Simulation summary

Compound & Case & Method & Remark & Relative free energy of the product complex (PC) at 25 °C, with the sum of the isolated reactants set to zero [kJ mol⁻¹] \\
\hline
Si-O bond breaking by H2O in the water-solvated SiF3-OSi(OH)3 cluster model of SiO2 & associative pathway in pure water, 6 extra explicit H2O & ωB97M-V/SMD//B3LYP-D4 & this method missed its lab check & 2.2 \\
the aqueous oxidation of the Si-Si bond of SiF3-SiH2F (a cluster model of silicon) by H2O2 & 3 further explicit waters, etchant at 1 mol/L, multistep oxidation & DLPNO-CCSD(T)/CBS//B3LYP-D4 plus ωB97M-V/SMD solvation & this method missed its lab check & -566.6 \\